DFT results

We ran RPBE//r2SCAN+rVV10 on the reaction HfCp(OMe)3 → Hf(C5H5)(OMe)2* + OMe* (HfCp(OMe)3 = (cyclopentadienyl)trimethoxohafnium) on clean tungsten (110) surface (cell footprint 1.13 nm²) (remark: not checked against measurements) and found that its reaction energy before product desorption, relative to the separated reactants is -0.92 eV.
When the surface reaction CH2CH(C)O_ads → CHCH(C)O_ads + H_ads on single-crystal Mo(111) is calculated with RPBE//rev-vdW-DF2 (remark: not checked against measurements), the energy of reaction with all species adsorbed separately is -0.40 eV.
When the reaction O-[C4H12NSi]* + HfCp2Me2 → O-Hf(C5H5)2Me* + [C4H12NSi]Me (HfCp2Me2 = bis(cyclopentadienyl)dimethylhafnium) at a full inhibitor layer of bis(dimethylamino)dimethylsilane (bound by SiMe2(NMe2)2 + H* → SiC4H12N* + C2H7N; 1.7 per nm²) on amorphous HfO2 with 6.7 OH per nm² (1.19 nm² cell) is calculated with r2SCAN+rVV10 (remark: not checked against measurements; one patch of a glass that a learned potential made), the reaction energy before product desorption, relative to the separated reactants is -0.84 eV and the ΔE_rxn (separated reactants → separated products) is 0.25 eV.
When the reaction Mo(CO)6 → Mo(CO)5* + CO at a full inhibitor layer of 2,2,6,6-tetramethyl-3,5-heptanedione (enol) (bound by Hthd + OH* → C11H19O2* + H2O; 1.4 per nm²) on amorphous SiO2 surface bearing 4.1 OH groups per nm² (cell footprint 1.45 nm²) is calculated with rev-vdW-DF2//r2SCAN+rVV10 (remark: not checked against measurements; one patch of a glass that a learned potential made; the reference layer relaxed to a lower form; the separated products may be too high; the slab has a lower form), the ΔE_rxn (separated reactants → separated products) is 1.12 eV.
When the formation of TiCl2* and N(CH3)2* from Ti(N(CH3)2)Cl2* on TiN(100) terminated by both N and Ti atoms is calculated with rev-vdW-DF2 (remark: this method puts whole depositions too far uphill), the energy of reaction with all species adsorbed separately is 0.99 eV.
When the elementary step SiHCl2* → SiCl2* + H* on the Si-terminated (011) surface of MnP-type RhSi (axes b < a < c) is calculated with optB88-vdW//rev-vdW-DF2 (remark: not checked against measurements), the energy of reaction with all species adsorbed separately is -0.20 eV.
We ran optB88-vdW//rev-vdW-DF2 on the reaction Ru(cymene)* + O* → Ru(cyclo[C(C(CH3)2)CHCHC(CH3)CHCH])* + OH* on Ru(10-11) (cymene: p-cymene) (remark: this method puts whole depositions too far uphill) and found that its energy of reaction with all species adsorbed separately is 0.08 eV.
We ran r2SCAN+rVV10//rev-vdW-DF2 on the reaction Ti(CH3CH(CH3)O)3* → Ti(CH3CH(CH3)O)2* + CH3CH(CH3)O* on Al-terminated γ-TiAl(110) (remark: this method puts whole depositions too far uphill; the energy of spin polarization is rev-vdW-DF2's; the slab's lower magnetic state isn't used) and found that its energy of reaction with all species adsorbed separately is 0.53 eV.
We ran optB88-vdW//rev-vdW-DF2 on the dissociation of adsorbed SiHCl2 into adsorbed SiHCl and adsorbed Cl on the Si-terminated (021) surface of C49-TiSi2 (indexed with a < c < b) (remark: not checked against measurements) and found that its energy of reaction with all species adsorbed separately is -0.40 eV.
We ran ωB97M-V//r2SCAN+rVV10 on the reaction N-H* + HfCp(NMe2)3 → N-Hf(C5H5)(NMe2)2* + HNMe2 (HfCp(NMe2)3 = (cyclopentadienyl)tris(dimethylamido)hafnium) at a full inhibitor layer of butylamine (bound by BuNH2 → C4H11N*; 1.7 per nm²), less one molecule per cell, on amorphous Si3N4 with 4.3 NH2 and 4.3 NH per nm² (1.16 nm² cell) (remark: not checked against measurements; a spectator ligand has slipped on or left its metal; its edge-sharing tetrahedra may be unusually reactive; one patch of a glass that a learned potential made; the slab has a lower form) and found that its reaction energy before product desorption, relative to the separated reactants is -1.07 eV.
When the reaction CH3CHC* → CH2CHC* + H* on Mo/N-terminated β-Mo2N(001) is calculated with r2SCAN+rVV10//rev-vdW-DF2 (remark: not checked against measurements; the program warned about an electronic state), the energy of reaction with all species adsorbed separately is -0.08 eV.
We ran RPBE//r2SCAN+rVV10 on the reaction 2 CH3SO3* → C2H6SO3* + SO3* at a full inhibitor layer of methanesulfonic acid (bound by MeSO3H → CH3SO3* + ½ H2; 5.4 per nm²) on clean copper (111) surface (cell footprint 1.48 nm²) (remark: r2SCAN+rVV10 missed its lab check on layers' densities and losses; other bonds change too; the products may lie far above their lowest places) and found that its reaction energy with products adsorbed is 0.84 eV.
We ran r2SCAN+rVV10//rev-vdW-DF2 on the reaction Ni(tmeda)* → Ni* + tmeda* on Si-terminated NiSi2(111) (tmeda: tetramethylethylenediamine) (remark: this method puts whole depositions too far uphill) and found that its energy of reaction with all species adsorbed separately is 0.09 eV.
We ran RPBE//rev-vdW-DF2 on the reaction Ti(C6H6)* → Ti(cyclo[CCHCHCHCHCH])* + H* on Si-terminated TiSi(210) (axes b < c < a) (remark: this method puts whole depositions too far uphill) and found that its energy of reaction with all species adsorbed separately is 0.33 eV.
We ran r2SCAN+rVV10 on the reaction Si-N + HF → Si-F + H-N of one molecule with one Si-N bond in Si4O5N2 with an amorphous structure (one site selected as typical, initial bond length 1.73 Å, attacked Si linked to 2 O and 2 N, leaving-group N to 3 Si at 131° and 131° to the bond being broken) (remark: this method missed its lab check on reaction energies; a learned potential made the glass; the attacked bond doesn't fully break) and found that its E(product) − E(empty glass) − E(free molecule) is -0.31 eV.
We ran rev-vdW-DF2 on the dissociation of Ir(acac)(CO)2* into Ir(CO)2* and acac* on the Ir(211) surface (acac: acetylacetonate) (remark: this method puts whole depositions too far uphill) and found that its energy of reaction with all species adsorbed separately is -0.71 eV.
When the reaction WO2F* → WOF* + O* on Si-terminated tetragonal WSi2(112) is calculated with r2SCAN+rVV10//rev-vdW-DF2 (remark: this method puts whole depositions too far uphill; the surface itself rearranges), the energy of reaction with all species adsorbed separately is -0.01 eV.
We ran r2SCAN+rVV10//rev-vdW-DF2 on the dissociation of Ta(NH3)Cl4* into Ta(NH2)Cl4* and H* on N-terminated ε-TaN(10-11) (remark: this method puts whole depositions too far uphill; a bond is so stretched that an adsorbate may be little more than its pieces) and found that its energy of reaction with all species adsorbed separately is -1.14 eV.
We ran rev-vdW-DF2 on the elementary step RhCl3* → RhCl2* + Cl* at the Al/Rh-terminated (110) surface of RhAl (remark: this method puts whole depositions too far uphill) and found that its energy of reaction with all species adsorbed separately is -0.93 eV.
When the reaction O-H* + Ru(EtCp)2 → O-Ru(EtCp)* + EtCpH (Ru(EtCp)2 = bis(ethylcyclopentadienyl)ruthenium) at a full inhibitor layer of butanethiol (bound by BuSH + OH* → C4H9S* + H2O; 2.7 per nm²) on amorphous TiO2 surface bearing 4.1 OH groups per nm² (cell footprint 1.46 nm²) is calculated with r2SCAN+rVV10 (remark: not checked against measurements; one patch of a glass that a learned potential made; the separated products may be too high), the ΔE_rxn (separated reactants → separated products) is 1.87 eV.
When the reaction O-H* + BuCHCH2 → O-(BuCHCH2·H)* (BuCHCH2 = 1-hexene) on amorphous Al2O3 with 7.2 OH per nm² (1.11 nm² cell) is calculated with r2SCAN+rVV10 (remark: not checked against measurements; one patch of a glass that a learned potential made; the slab has a lower form), the reaction energy before product desorption, relative to the separated reactants is -1.01 eV.
When cleavage of bromine from surface-bound AlHBr2, with AlHBr and Br both staying adsorbed, on Al3Ta(110) terminated by aluminum is calculated with rev-vdW-DF2 (remark: this method puts whole depositions too far uphill), the energy of reaction with all species adsorbed separately is 0.55 eV.
When the surface reaction CCHCH2CCCH2CHC_ads → CCHCH2CCCHCHC_ads + H_ads on single-crystal Rh(211) is calculated with optB88-vdW//rev-vdW-DF2 (remark: not checked against measurements), the energy of reaction with all species adsorbed separately is -0.47 eV.
When the reaction O-H* + Ru(tmm)(CO)3 → O-Ru(CO)3(tmm·H)* (Ru(tmm)(CO)3 = tricarbonyl(trimethylenemethane)ruthenium) at a full inhibitor layer of bis(dimethylamino)dimethylsilane (bound by SiMe2(NMe2)2 + H* → SiC4H12N* + C2H7N; 1.9 per nm²), less one molecule per cell, on disordered RuO2 layer on Ru(0001), with 3.8 OH per nm² (a model of ruthenium's native oxide) (1.57 nm² cell) is calculated with optB88-vdW//r2SCAN+rVV10 (remark: not checked against measurements; its electronic state is in doubt; one patch of a glass that a learned potential made; other bonds change too), the reaction energy before product desorption, relative to the separated reactants is -1.11 eV.